Computed values

r²SCAN + a Boltzmann size-effect model predicts that Au₃Hf (Pmmn) ((110) surface on top, [001] current flow, single-crystal, purely diffuse surfaces, a the shorter of the a and b axes) (remark: not checked against measurements; its bulk resistivity comes from a calculation that missed its lab check) has a 295 K resistivity of a square nanowire, 5 nm × 5 nm cross-section of 76.1 μΩ·cm, a 295 K resistivity of a square nanowire, 10 nm × 10 nm cross-section of 55.0 μΩ·cm and a 295 K resistivity of a square nanowire, 20 nm × 20 nm cross-section of 44.2 μΩ·cm. r²SCAN + a Boltzmann size-effect model predicts that B₄Co₂Mo (Immm) ((110) single crystal, transport along [11̄0], fully diffuse surface scattering (p = 0)) (remark: not checked against measurements; its bulk resistivity comes from a calculation that missed its lab check) has a 295 K resistivity of a square nanowire, 5 nm × 5 nm cross-section of 34.8 μΩ·cm, a 295 K resistivity of a square nanowire, 10 nm × 10 nm cross-section of 22.1 μΩ·cm and a 295 K resistivity of a square nanowire, 20 nm × 20 nm cross-section of 15.7 μΩ·cm. r²SCAN + a Boltzmann size-effect model gives AlLu₂Ni₂ (Immm) ((101) single crystal, transport along [111̄], fully diffuse surface scattering (p = 0)) (remark: not checked against measurements; its bulk resistivity comes from a calculation that missed its lab check) a 295 K resistivity of a square nanowire, 5 nm × 5 nm cross-section of 59.9 μΩ·cm, a 295 K resistivity of a square nanowire, 10 nm × 10 nm cross-section of 42.6 μΩ·cm and a 295 K resistivity of a square nanowire, 20 nm × 20 nm cross-section of 33.9 μΩ·cm.